Sb4Te3 (R-3m, No. 166) was studied in r2SCAN+rVV10, where its Δa/a0 in percent at a ΔV/V0 of 1% equals 0.13 and its axial strain εc (%) at a volume strain of 1% equals 0.74.
Within r2SCAN+U, hexagonal MnO3Sc is found to have a Δa/a0 in percent at a ΔV/V0 of 1% of 0.39 and an axial strain εc (%) at a volume strain of 1% of 0.23.
Within r2SCAN+rVV10, Ge2Sb2Te5 (Cm, No. 8) is found to have a Δa/a0 in percent at a ΔV/V0 of 1% of 0.49, a percent change in lattice parameter b per 1% change in volume of 0.22 and an axial strain εc (%) at a volume strain of 1% of 0.49.
Be2N2Sr (I4/mcm, No. 140) was studied in r²SCAN, where its Δa/a0 in percent at a ΔV/V0 of 1% equals 0.18 and its axial strain εc (%) at a volume strain of 1% equals 0.64.
Within r²SCAN, CoFe3 (Cmmm, No. 65) is found to have a Δa/a0 in percent at a ΔV/V0 of 1% of 0.36, a percent change in lattice parameter b per 1% change in volume of 0.32 and an axial strain εc (%) at a volume strain of 1% of 0.32.
Within r2SCAN+U, F7InMnZr (Cmcm, No. 63) is found to have a Δa/a0 in percent at a ΔV/V0 of 1% of 0.24, a percent change in lattice parameter b per 1% change in volume of 0.50 and an axial strain εc (%) at a volume strain of 1% of 0.26.
Within r²SCAN, C14 Laves phase Fe2Ta is found to have a Δa/a0 in percent at a ΔV/V0 of 1% of 0.33 and an axial strain εc (%) at a volume strain of 1% of 0.33.
Within r²SCAN, ClFYb (P4/nmm, No. 129) is found to have a Δa/a0 in percent at a ΔV/V0 of 1% of 0.29 and an axial strain εc (%) at a volume strain of 1% of 0.43.
triclinic perovskite BiNiO3 was studied in r2SCAN+U, where its Δa/a0 in percent at a ΔV/V0 of 1% equals 0.31, its percent change in lattice parameter b per 1% change in volume equals 0.22 and its axial strain εc (%) at a volume strain of 1% equals 0.48.
BiNi2Y5 (I4/mcm, No. 140) was studied in r²SCAN, where its Δa/a0 in percent at a ΔV/V0 of 1% equals 0.28 and its axial strain εc (%) at a volume strain of 1% equals 0.43.
Within r²SCAN, C6Ti5V (C2/m, No. 12) is found to have a Δa/a0 in percent at a ΔV/V0 of 1% of 0.33, a percent change in lattice parameter b per 1% change in volume of 0.33 and an axial strain εc (%) at a volume strain of 1% of 0.33.
Cr3C2 (Cmcm) was studied in r²SCAN, where its Δa/a0 in percent at a ΔV/V0 of 1% equals 0.29, its percent change in lattice parameter b per 1% change in volume equals 0.30 and its axial strain εc (%) at a volume strain of 1% equals 0.41.
Within r²SCAN, natrotantite (Na2O11Ta4) is found to have a Δa/a0 in percent at a ΔV/V0 of 1% of 0.34 and an axial strain εc (%) at a volume strain of 1% of 0.32.
BaCa2Se4Zn (Cmcm, No. 63) was studied in r2SCAN+rVV10, where its Δa/a0 in percent at a ΔV/V0 of 1% equals 0.29, its percent change in lattice parameter b per 1% change in volume equals 0.32 and its axial strain εc (%) at a volume strain of 1% equals 0.40.
stannite CuZn2InS4 (I-42m) was studied in r²SCAN, where its Δa/a0 in percent at a ΔV/V0 of 1% equals 0.34 and its axial strain εc (%) at a volume strain of 1% equals 0.32.
K2P2S6 (Immm) was studied in r2SCAN+rVV10, where its Δa/a0 in percent at a ΔV/V0 of 1% equals 0.25, its percent change in lattice parameter b per 1% change in volume equals 0.54 and its axial strain εc (%) at a volume strain of 1% equals 0.21.
GdBiO4 (C2/c) was studied in r²SCAN, where its Δa/a0 in percent at a ΔV/V0 of 1% equals 0.23, its percent change in lattice parameter b per 1% change in volume equals 0.44 and its axial strain εc (%) at a volume strain of 1% equals 0.23.
MgO6Pt3 (Cmmm, No. 65) was studied in r²SCAN, where its Δa/a0 in percent at a ΔV/V0 of 1% equals 0.33, its percent change in lattice parameter b per 1% change in volume equals 0.32 and its axial strain εc (%) at a volume strain of 1% equals 0.35.
Within r²SCAN, AlGa2InO6 (C2/c, No. 15) is found to have a Δa/a0 in percent at a ΔV/V0 of 1% of 0.43, a percent change in lattice parameter b per 1% change in volume of 0.38 and an axial strain εc (%) at a volume strain of 1% of 0.21.
Within r2SCAN+rVV10, Bi2Ni (C2/m, No. 12) is found to have a Δa/a0 in percent at a ΔV/V0 of 1% of 0.46, a percent change in lattice parameter b per 1% change in volume of 0.20 and an axial strain εc (%) at a volume strain of 1% of 0.28.
Mg2O8Ti3 (P6_3mc, No. 186) was studied in r²SCAN, where its Δa/a0 in percent at a ΔV/V0 of 1% equals 0.20 and its axial strain εc (%) at a volume strain of 1% equals 0.60.
Within r²SCAN, B6Ba2O12Zn (P-1, No. 2) is found to have a Δa/a0 in percent at a ΔV/V0 of 1% of 0.04, a percent change in lattice parameter b per 1% change in volume of 0.06 and an axial strain εc (%) at a volume strain of 1% of 0.82.
Ca3O7Ru2 (Cmc2_1, No. 36) was studied in r²SCAN (remark: In frozen waves, with the same functional and other k-points, the mode nearest to the one at 399i cm⁻¹ lies at 101, so that frequency is doubtful), where its Δa/a0 in percent at a ΔV/V0 of 1% equals 0.30, its percent change in lattice parameter b per 1% change in volume equals 0.39 and its axial strain εc (%) at a volume strain of 1% equals 0.31.
CdO6V2 (C2/m, No. 12) was studied in r²SCAN, where its Δa/a0 in percent at a ΔV/V0 of 1% equals 0.67, its percent change in lattice parameter b per 1% change in volume equals -0.01 and its axial strain εc (%) at a volume strain of 1% equals 0.19.
Ba7Fe(BO3)6 (R-3) was studied in r2SCAN+U, where its Δa/a0 in percent at a ΔV/V0 of 1% equals 0.43 and its axial strain εc (%) at a volume strain of 1% equals 0.13.
BaMg2P2 (P-3m1, No. 164) was studied in r2SCAN+rVV10, where its Δa/a0 in percent at a ΔV/V0 of 1% equals 0.34 and its axial strain εc (%) at a volume strain of 1% equals 0.31.
Au4Cr (I4/m, No. 87) was studied in r²SCAN, where its Δa/a0 in percent at a ΔV/V0 of 1% equals 0.32 and its axial strain εc (%) at a volume strain of 1% equals 0.36.
Within r²SCAN, Nb5Si3 (I4/mcm, No. 140) is found to have a Δa/a0 in percent at a ΔV/V0 of 1% of 0.32 and an axial strain εc (%) at a volume strain of 1% of 0.36.
Within r2SCAN+rVV10, GeTe4Zn2 (I-42m, No. 121) is found to have a Δa/a0 in percent at a ΔV/V0 of 1% of 0.41 and an axial strain εc (%) at a volume strain of 1% of 0.19.
Within r²SCAN, CCoY (P4_2/mmc, No. 131) is found to have a Δa/a0 in percent at a ΔV/V0 of 1% of 0.28 and an axial strain εc (%) at a volume strain of 1% of 0.44.
Li8Nb7O24Ta (R3, No. 146) was studied in r²SCAN, where its Δa/a0 in percent at a ΔV/V0 of 1% equals 0.37 and its axial strain εc (%) at a volume strain of 1% equals 0.27.
BaZrN2 (P4/nmm) was studied in r²SCAN, where its Δa/a0 in percent at a ΔV/V0 of 1% equals 0.24 and its axial strain εc (%) at a volume strain of 1% equals 0.51.